{"formula": "Sb2SiO5", "sg": "Cmc21, orthorhombic", "xc": "r2SCAN+rVV10 with the gap of HSE06, with independent particles", "imaginary part of the film's refractive index at 193 nm": 1.02, "real part of the film's complex refractive index at 193 nm": 2.35}